DFT results

crystal; symmetry; system; method; remark; result
Al9CoMo2; P1; neutral Vac_Al center (site 5 of 5), 36-atom simulation cell, with respect to the elemental phases; DFT (r2SCAN); -; defect formation energy 2.19 eV
ZnCrSF5; P1; Al_Zn center (4-fold site), 1 out of 4; rMS-RPBEl; -; highest spin moment of any atom 2.867 μ_B
Ru3TiP2; Pmc21; -; vdW-DF3-opt1; -; N(E) within ~0.4 eV of EF 0.466 states/eV per atom
AgYS2(100) surface; C2; slab thickness = 16.6 Å; DFT-PBEsol; -; ionization energy 5.95 eV
Ga2Pd5Ba; Immm; -; WC; -; N(E) within ~0.2 eV of EF 0.300 states/eV per atom
Pt14MnNb; P4/mmm; neutral Vac_Pt center (site 5 of 5), 32-atom supercell; mBEEF; -; "N(E) within ~0.4 eV of EF 0.972 states/eV per atom; spin polarisation near the Fermi level 6.61 %; highest spin moment of any atom 4.155 μ_B"
Sn2Pd8Pt; Immm; -; hybrid DFT (HSE06); doubtful: it includes the strain energy of another functional's geometry; E_form -0.48 eV atom⁻¹
BaOsF6; R-3; (11-20) surface, 7.5 Å film; AM05; doubtful: it includes the strain energy of another functional's geometry; surface energy σ 0.24 J/m^2
Nb3Ti5C4; Cm; neutral Vac_C center (site 1 of 3), 24-atom simulation cell, with respect to the elemental phases; SOGGA; doubtful: it includes the strain energy of another functional's geometry; defect formation energy 2.76 eV
CsSmSe2; R-3m; -; DFT (r2SCAN); -; theoretical energy gap 0.00 eV
Cd2Mg2S3Te(11-20) surface; R3m; slab thickness = 10.5 Å; hybrid DFT (HSE06); -; theoretical min. direct gap 2.369 eV
AlRhLi2; F-43m; -; DFT-PBEsol; doubtful: two programs disagree under PBEsol; "refractive index at a wavelength of 193 nm 0.895; optical constant k at λ = 193 nm 1.093"